* the reaction Al(dmap)I2* → AlI2* + dmap* on Al-terminated θ-CuAl2(001), dmap: 1-dimethylamino-2-propoxide: harmonic transition-state theory on rev-vdW-DF2 (remark: this method missed its lab check on barriers; DFT didn't follow the whole path) 200 °C forward rate constant, log10(k/s⁻¹) 1.1, 300 °C forward rate constant, log10(k/s⁻¹) 3.3, 400 °C forward rate constant, log10(k/s⁻¹) 4.8, lg(k_rev/s⁻¹) at 300 °C, site-normalised, unit coverages 4.2, log10 of the reaction probability per incident gas molecule at 300 °C 0.0
* CH2CHCH2NC* → CH2CHCHNC* + H* step on the Ni-terminated δ-Ni2Si(100) slab (axes b < a < c): harmonic transition-state theory on r2SCAN+rVV10//rev-vdW-DF2 (remark: the same calculation in rev-vdW-DF2 missed its lab check on barriers) 200 °C forward rate constant, log10(k/s⁻¹) 4.8, 300 °C forward rate constant, log10(k/s⁻¹) 6.2, 400 °C forward rate constant, log10(k/s⁻¹) 7.2, lg(k_rev/s⁻¹) at 300 °C, site-normalised, unit coverages 7.9
* Co(0001) surface reaction AlH3(N(CH3)3) → AlH3 + N(CH3)3 (all species adsorbed): harmonic transition-state theory on optB88-vdW//rev-vdW-DF2 (remark: the same calculation in rev-vdW-DF2 missed its lab check on barriers; it probably has a faster way to split; no saddle, and the path may rise further) 200 °C forward rate constant, log10(k/s⁻¹) -2.3, 300 °C forward rate constant, log10(k/s⁻¹) 0.5, 400 °C forward rate constant, log10(k/s⁻¹) 2.5, lg(k_rev/s⁻¹) at 300 °C, site-normalised, unit coverages 7.4, log10 of the reaction probability per incident gas molecule at 300 °C 0.0
* reaction Rh(Cp)* → Rh* + (Cp)* on Al/Rh-terminated RhAl(110): harmonic transition-state theory on optB88-vdW//rev-vdW-DF2 (remark: the same calculation in rev-vdW-DF2 missed its lab check on barriers; a much lower path may exist; DFT didn't follow the whole path) 200 °C forward rate constant, log10(k/s⁻¹) -6.4, 300 °C forward rate constant, log10(k/s⁻¹) -3.1, 400 °C forward rate constant, log10(k/s⁻¹) -0.7, lg(k_rev/s⁻¹) at 300 °C, site-normalised, unit coverages 4.6